Task: estimate the LAK ΔSCF on r²SCAN geometries result for a Zn atom (neighbours O at 1.94, 1.95, 1.95 and 2.26 Å; nearest metal Zn at 3.15 Å; 2.22 Å from the defect) at an O vacancy (charge +2; the missing O was bonded to 2 Ga and 1 Zn; nearest metals Ga at 2.1 Å, Zn at 2.2 Å, Ga at 2.6 Å, Zn at 3.0 Å and In at 3.2 Å) in non-crystalline InGaZnO4 (remark: not checked against measurements; a learned potential made the glass; without the cell's charged background, about 0.2 eV higher per unit of positive charge).
Answer: core-level Zn 2p binding-energy shift (relative to its element's mean in the defect-free film) 0.00 eV